## TiBiSb (Ima2)
r2SCAN results
DOS at the Fermi level: 0.27 per eV per atom

## orthorhombic Co1 La1 Sb1 (Cmcm)
r2SCAN results
DOS at the Fermi level: 0.71 per eV per atom

## tetragonal Au4 Rh1 Zn5 (P4/mmm)
r2SCAN results
DOS at the Fermi level: 0.25 per eV per atom

## CeZnTl (P63/mmc)
r2SCAN results
DOS at the Fermi level: 0.34 per eV per atom

## orthorhombic Ca1 O6 Sc4 (Cmcm)
r2SCAN results
DOS at the Fermi level: 0.32 per eV per atom

## BaZn2F7 (Cmmm)
r2SCAN results
DOS at the Fermi level: 0.38 per eV per atom

## Ta2PtSe7 (C2/m)
r2SCAN+rVV10 results
DOS at the Fermi level: 0.10 per eV per atom

## tetragonal Ga8 Mg2 Rh1 (P4/mmm)
r2SCAN results
DOS at the Fermi level: 0.35 per eV per atom

## Zr18Co5Sn4 (Pm)
r2SCAN results
DOS at the Fermi level: 0.97 per eV per atom

## Ca6Pd2AuN (P21/c)
r2SCAN results
DOS at the Fermi level: 0.44 per eV per atom

## Y3Mg2Ir2PtZn (Amm2)
r2SCAN results
DOS at the Fermi level: 0.60 per eV per atom

## monoclinic Nb2 Pt1 Ta5 (C2/m)
r2SCAN results
DOS at the Fermi level: 0.77 per eV per atom

## orthorhombic Ag2 Pt1 Y5 (Pbam)
r2SCAN results
DOS at the Fermi level: 0.92 per eV per atom

## FeRh4Zn2Ge (P4/mmm)
r2SCAN results
DOS at the Fermi level: 0.17 per eV per atom

## La3ScO (Pm-3m)
r2SCAN+rVV10 results
DOS at the Fermi level: 0.81 per eV per atom

## cubic In1 Mg1 Pd1 Y1 (F-43m)
r2SCAN results
DOS at the Fermi level: 0.51 per eV per atom

## Cr3CoAs4 (P2/m)
r2SCAN results
DOS at the Fermi level: 0.39 per eV per atom

## cubic Sb (Im-3m)
r2SCAN+rVV10 results
DOS at the Fermi level: 0.59 per eV per atom

## RuBr3 (P63/mcm)
r2SCAN+rVV10 results
DOS at the Fermi level: 0.67 per eV per atom

## TiNiGa (P-6m2)
r2SCAN results
DOS at the Fermi level: 0.48 per eV per atom

## Zr5MoZn4 (P4/mmm)
r2SCAN results
DOS at the Fermi level: 0.54 per eV per atom

## monoclinic Pt1 Se5 Y6 (C2/m)
r2SCAN results
DOS at the Fermi level: 0.26 per eV per atom

## tetragonal ordered CaAu2Ga0.5Al1.5 (P-4m2)
r2SCAN results
DOS at the Fermi level: 0.38 per eV per atom

## Sc4Ni2CuZn (R-3m)
r2SCAN results
DOS at the Fermi level: 0.63 per eV per atom

## tetragonal Co1 Mn1 Ni2 (P4/mmm)
r2SCAN results
DOS at the Fermi level: 0.50 per eV per atom

## orthorhombic Ga3 La2 Ni2 Zn1 (Cmmm)
r2SCAN results
DOS at the Fermi level: 0.68 per eV per atom

## Ag4Te2Se (C2/m)
r2SCAN results
DOS at the Fermi level: 0.15 per eV per atom

## Nb12In3Al (Pmmm)
r2SCAN results
DOS at the Fermi level: 1.39 per eV per atom

## cubic Ge6 Rh7 Ti4 (Im-3m)
r2SCAN results
DOS at the Fermi level: 0.33 per eV per atom

## orthorhombic Au14 Mg1 Sn1 (Amm2)
r2SCAN results
DOS at the Fermi level: 0.30 per eV per atom

## orthorhombic Pd1 Sb2 (Pnnm)
r2SCAN results
DOS at the Fermi level: 0.42 per eV per atom

## monoclinic Ag1 In1 Zn2 (Cm)
r2SCAN results
DOS at the Fermi level: 0.27 per eV per atom